{"compound": "originally bare (010) face of alpha-MoO₃ with 1.5 oxygen atoms removed per square nanometer and 2 Cl put in place of each", "system": "surface unit cell of 1.29 nm²", "method": "r2SCAN+rVV10", "remark": "a rebuilt layer, which a real surface needn't reach; the slab may be too thin", "mean net atomic charge (Bader) of added Cl with 1 Mo neighbors [e]": -0.45, "⟨d(Cl–Mo)⟩ for added Cl bonded to 1 Mo [Å]": 2.295}
{"compound": "GaN(10-10) with 6.1 × 10¹⁴ OH cm⁻² replaced by F, starting from one OH per top Ga and one H per top N", "system": "surface unit cell of 0.99 nm²", "method": "r2SCAN+rVV10", "mean net atomic charge (Bader) of added F with 1 Ga neighbors [e]": -0.75, "⟨d(F–Ga)⟩ for added F bonded to 1 Ga [Å]": 1.767}
{"compound": "initially bare rutile SnO2(110), after adsorbing 4.7 H per nm²", "system": "1.29 nm² cell", "method": "r2SCAN+rVV10", "remark": "a rebuilt layer, which a real surface needn't reach; electrons probably enter the slab's conduction band, so it's sensitive to the cell and method; sensitive to the slab's thickness", "mean net atomic charge (Bader) of added H with 1 O neighbors [e]": 0.59, "⟨d(H–O)⟩ for added H bonded to 1 O [Å]": 0.969}
{"compound": "α-quartz SiO2(10-10) with 7.6 vicinal silanols per nm², after replacing 5.3 OH per nm² by Cl", "system": "1.31 nm² cell", "method": "r2SCAN+rVV10", "mean net atomic charge (Bader) of added Cl with 1 Si neighbors [e]": -0.77, "⟨d(Cl–Si)⟩ for added Cl bonded to 1 Si [Å]": 2.028}
{"compound": "WZ-ZnO(10-10) (clean surface + 11.9 H_ads per nm²)", "system": "surface unit cell of 1.34 nm²", "method": "r2SCAN+rVV10", "remark": "a rebuilt layer, which a real surface needn't reach", "mean net atomic charge (Bader) of added H with 2 Zn neighbors [e]": -0.44, "⟨d(H–Zn)⟩ for added H bonded to 2 Zn [Å]": 1.708}
{"compound": "mixed H/F-terminated Ge(100)-(2×1), made from the one-H-per-dimer-atom surface by replacing 4.7 H per nm² with F", "system": "surface unit cell of 1.28 nm²", "method": "r2SCAN+rVV10", "mean net atomic charge (Bader) of added F with 1 Ge neighbors [e]": -0.70, "⟨d(F–Ge)⟩ for added F bonded to 1 Ge [Å]": 1.741}
{"compound": "initially adsorbate-free CoSi₂(111) with an outermost Si-Co-Si trilayer, bearing 16.4 adsorbed S atoms per nm²", "system": "surface unit cell of 1.10 nm²", "method": "r2SCAN+rVV10", "remark": "a rebuilt layer, which a real surface needn't reach", "mean net atomic charge (Bader) of added S with 2 Si neighbors [e]": -1.35, "⟨d(S–Si)⟩ for added S bonded to 2 Si [Å]": 2.142}
{"compound": "bare tetragonal SrTiO₃(001), TiO₂-ended, after 7.4 O per nm² were each replaced by 2 F", "system": "surface unit cell of 1.21 nm²", "method": "r2SCAN+rVV10", "remark": "a rebuilt layer, which a real surface needn't reach; the slab may be too thin", "avg. Bader charge, added F bonded to 1 Sr and 1 Ti [e]": -0.73, "mean r_F–Sr for added F bound to 1 Sr and 1 Ti [Å]": 2.444, "mean r_F–Ti for added F bound to 1 Sr and 1 Ti [Å]": 1.889}
{"compound": "a rearranged form of amorphous Ta2O5 with OH, after adsorbing 0.8 HCl per nm²", "system": "1.27 nm² cell", "method": "r2SCAN+rVV10", "remark": "one patch of a glass that a learned potential made; the starting surface has a lower form", "mean net atomic charge (Bader) of added H with 1 O neighbors [e]": 0.63, "⟨d(H–O)⟩ for added H bonded to 1 O [Å]": 0.966}
{"compound": "N-covered Rh(100) at a coverage of 0.9 N atoms/nm², starting from the clean surface", "system": "surface unit cell of 1.15 nm²", "method": "r2SCAN+rVV10", "remark": "its electronic state is in doubt", "mean net atomic charge (Bader) of added N with 4 Rh neighbors [e]": -0.83, "⟨d(N–Rh)⟩ for added N bonded to 4 Rh [Å]": 2.010}
{"compound": "restructured clean m-ZrO₂(001) after substituting 2 Br for each of 2.8 O atoms per nm²", "system": "surface unit cell of 1.07 nm²", "method": "r2SCAN+rVV10", "remark": "a rebuilt layer, which a real surface needn't reach", "mean net atomic charge (Bader) of added Br with 2 Zr neighbors [e]": -0.64, "⟨d(Br–Zr)⟩ for added Br bonded to 2 Zr [Å]": 2.763}
{"compound": "diamond(100)-(2×1), with one H on each dimer atom, after replacing 7.9 H per nm² by Br", "system": "surface unit cell of 1.01 nm²", "method": "r2SCAN+rVV10", "mean net atomic charge (Bader) of added Br with 1 C neighbors [e]": -0.12, "⟨d(Br–C)⟩ for added Br bonded to 1 C [Å]": 1.960}
{"compound": "rearranged form of fluorinated α-Al2O3(1-102), with terminal F and bridging F, after adsorbing 4.9 HF per nm²", "system": "surface unit cell of 1.22 nm²", "method": "r2SCAN+rVV10", "remark": "a rebuilt layer, which a real surface needn't reach", "mean net atomic charge (Bader) of added F with 2 Al neighbors [e]": -0.89, "⟨d(F–Al)⟩ for added F bonded to 2 Al [Å]": 1.841}
{"compound": "initially bare Ir(100), after adsorbing 27.2 O per nm²", "system": "1.18 nm² cell", "method": "r2SCAN+rVV10", "remark": "a rebuilt layer, which a real surface needn't reach", "⟨Q_Bader⟩ for added O bound to 3 Ir, the highest of which is more than 0.6 Å above it [e]": -0.90, "avg. O-Ir bond length (added O bonded to 3 Ir, ≥1 of them over 0.6 Å above it) [Å]": 1.971}
{"compound": "O-covered Ta(110) at a coverage of 26.1 O atoms/nm², starting from the clean surface", "system": "surface unit cell of 0.92 nm²", "method": "r2SCAN+rVV10", "remark": "a rebuilt layer, which a real surface needn't reach", "⟨Q_Bader⟩ for added O bound to 4 Ta, the highest of which is more than 0.6 Å above it [e]": -1.31, "avg. O-Ta bond length (added O bonded to 4 Ta, ≥1 of them over 0.6 Å above it) [Å]": 2.131}
{"compound": "Br-covered Al(100) at a coverage of 6.3 Br atoms/nm², starting from the clean surface", "system": "surface unit cell of 1.27 nm²", "method": "r2SCAN+rVV10", "remark": "a rebuilt layer, which a real surface needn't reach", "mean net atomic charge (Bader) of added Br with 2 Al neighbors [e]": -0.82, "⟨d(Br–Al)⟩ for added Br bonded to 2 Al [Å]": 2.552}
{"compound": "initially bare W(100), after adsorbing 30.0 F per nm²", "system": "0.80 nm² cell", "method": "r2SCAN+rVV10", "remark": "a rebuilt layer, which a real surface needn't reach; r2SCAN+rVV10's magnetism here may be an artefact", "mean net atomic charge (Bader) of added F with 2 W neighbors [e]": -0.69, "⟨d(F–W)⟩ for added F bonded to 2 W [Å]": 2.105}
{"compound": "initially clean, unterminated 4H-SiC(11-20) after adsorbing 1.9 nm⁻² of F", "system": "surface unit cell of 1.07 nm²", "method": "r2SCAN+rVV10", "mean net atomic charge (Bader) of added F with 1 Si neighbors [e]": -0.88, "⟨d(F–Si)⟩ for added F bonded to 1 Si [Å]": 1.595}
{"compound": "hydroxyl-covered MgO(111) with a starting bridging OH coverage of 13.1 nm⁻², after HCl adsorption to 2.2 nm⁻²", "system": "surface unit cell of 0.92 nm²", "method": "r2SCAN+rVV10", "mean net atomic charge (Bader) of added H with 1 Cl neighbors [e]": 0.41, "⟨d(H–Cl)⟩ for added H bonded to 1 Cl [Å]": 1.407}
{"compound": "initially bare ZrN(100), after adsorbing 7.2 F per nm²", "system": "0.84 nm² cell", "method": "r2SCAN+rVV10", "mean net atomic charge (Bader) of added F with 1 Zr neighbors [e]": -0.68, "⟨d(F–Zr)⟩ for added F bonded to 1 Zr [Å]": 1.897}
{"compound": "O-substituted NbN(100) (1.3 N per nm² replaced, starting from the bare surface)", "system": "surface unit cell of 0.78 nm²", "method": "r2SCAN+rVV10", "remark": "a rebuilt layer, which a real surface needn't reach", "mean net atomic charge (Bader) of added O with 1 Nb neighbors [e]": -0.94, "⟨d(O–Nb)⟩ for added O bonded to 1 Nb [Å]": 1.709}